DFT results

trigonal Ga1 In1 S1 Se1 in #156, free-standing 2D crystal, 2 layers | PBEsol+D3(BJ) (remark: doubtful) | ionization potential: 5.66 eV
(11-20)-oriented hexagonal Ga4 Mg1 Sr1 surface in #187, 6.6 Å film | PET-OMat-S (machine-learned potential) | surface energy: 0.53 J/m2
V2PdCu in P4/mmm, neutral Cu vacancy, 32-atom cell | DFT-LDA | density of states within about 0.4 eV of the Fermi level: 1.088 states/eV per atom
Th3P4-type U3Sb4 | r2SCAN meta-GGA (remark: doubtful: the moment doesn't fit the electron count, so bands are partly filled on this k-mesh) | theoretical gap between filled and empty levels: 0.000 eV
(11-20)-oriented rhombohedral Cd1 Mg1 S1 Te1 surface in #160, 10.8 Å film | AM05 (remark: doubtful: it includes the strain energy of another functional's geometry) | surface energy: 0.30 J/m2
AgZn2GaO4 in I-42m | HSE06 hybrid DFT | volume: 12.7 Å³/atom
trigonal Al1 B1 Ga1 P3 in #156, Ge at the B position (site 1 of 2), 1 in 6 | r2SCAN meta-GGA | lattice constant a: 3.684 Å | lattice constant c: 18.29 Å | mean distance from the doped site to its 4 nearest neighbours: 2.487 Å | change in volume per atom: 2.637 %
hexagonal Ti in #191, Bi substitutional (11-fold site), 1 in 36 | r2SCAN meta-GGA | density of states within about 0.4 eV of the Fermi level: 1.071 states/eV per atom
trigonal Al4 As1 Sb3 in #156, neutral Sb-on-As antisite, 72-atom cell | HSE06 hybrid DFT | theoretical widest gap near the Fermi level: 1.080 eV | theoretical gap between filled and empty levels: 1.080 eV
(100)-oriented tetragonal Ba1 Pd1 Sr3 surface in #107, 6.0 Å film | r2SCAN meta-GGA | surface energy: 0.38 J/m2
tetragonal Ag1 Ga9 Y2 in #123, neutral Y monovacancy, 24-atom cell | r2SCAN meta-GGA | density of states within about 0.4 eV of the Fermi level: 0.345 states/eV per atom
monoclinic Au4 Cu2 Sr3 in #12, neutral O in an interstitial position, 27-atom cell | mBEEF | density of states within about 0.4 eV of the Fermi level: 0.329 states/eV per atom
TaMoW2Se8 in Pmm2 | r2SCAN+D3(BJ) | density of states within about 0.4 eV of the Fermi level: 0.255 states/eV per atom | energy of mixing from TaW3Se8 and TaMo3Se8 in the Pmm2 structure: -1.012 meV/atom
(100)-oriented monoclinic Co2 Ni5 Pt2 surface in #12, 10.2 Å film | r2SCAN meta-GGA | magnetic moment: 0.97 μB/atom
(100)-oriented monoclinic Cu2 Ru1 Y8 surface in #12, 8.1 Å film | SG4 | density of states within about 0.2 eV of the Fermi level: 1.096 states/eV per atom
triclinic Cd4 Mg2 Se5 Te1 in #1, I at the Se position (site 5 of 5), 1 in 20 | HSE06 hybrid DFT | theoretical widest gap near the Fermi level: 1.704 eV | theoretical gap between filled and empty levels: 0.000 eV
(010)-oriented orthorhombic Co5 Ga6 Ni1 surface in #65, 12.0 Å film | DFT (PBEsol) | density of states within about 0.2 eV of the Fermi level: 0.559 states/eV per atom | largest spin moment on one atom: 0.000 μB
orthorhombic La1 Ni10 Sc1 in #47, neutral B in an interstitial position, 24-atom cell, from the pure elements | r2SCAN+rVV10 (remark: doubtful: it includes the strain energy of another functional's geometry) | formation energy: 0.48 eV
triclinic Al4 As1 B4 P2 Sb5 in #1 | r2SCAN meta-GGA | mean distance from Sb to its 4 nearest neighbours: 2.470 Å
orthorhombic B4 Fe2 Mn3 W1 in #38 | SevenNet-l3i5 (machine-learned potential) | transverse speed of sound in a polycrystal: 3.381 km/s | elastic Debye temperature: 538.0 K
tetragonal Bi1 Ti1 in #129 | SCAN+rVV10 | volume: 23.6 Å³/atom
triclinic Pt2 S3 Se5 V2 in #1, Cr at the vanadium position (next to 3 S and 3 Se), 1 in 4 | r2SCAN+rVV10 | net spin moment of the cell: 5.003 μB | largest spin moment on one atom: 2.789 μB
hexagonal Nb3 Ni1 Se6 in #182 | BEEF-vdW (remark: not the ground state) | density of states within about 0.4 eV of the Fermi level: 0.600 states/eV per atom | spin polarisation near the Fermi level: -2.23 % | largest spin moment on one atom: 0.815 μB
(100)-oriented orthorhombic Hf1 S4 Sr2 surface in #55, 10.9 Å film | HSE12s+SOC | theoretical band gap: 2.33 eV
tetragonal Cu9 Ge1 Zn2 in #123, Cd at the Zn position, 1 in 8 | DFT (PBEsol) | substitution energy: 0.62 eV
(110)-oriented tetragonal Al1 Cu1 Ni1 surface in #107, 8.2 Å film | DFT-LDA | work function: 4.95 eV
triclinic Ge1 K1 Te3 in #2 | PET-OMat-S (machine-learned potential) | volume: 37.9 Å³/atom
rock-salt HfN | HSE06 hybrid DFT | density of states within about 0.4 eV of the Fermi level: 0.251 states/eV per atom
tetragonal Fe1 Mg6 O8 V1 in #123, neutral vanadium-on-Mg antisite (site 1 of 3), 32-atom cell | PBEsol+DMFT | largest lasting moment of a d shell in the paramagnet: 3.850 μB | largest instantaneous moment of a d shell: 3.871 μB
TiV2 in Fd-3m, W substituting for Ti, 1 in 8 | SCAN | density of states within about 0.4 eV of the Fermi level: 1.954 states/eV per atom
(101)-oriented tetragonal Cs1 H1 S1 surface in #87, 18.0 Å film | AM05 | ionization potential: 3.95 eV
(100)-oriented tetragonal B1 Co2 Ge1 Y1 surface in #107, 3.7 Å film | HSE12 | theoretical band gap: 0.00 eV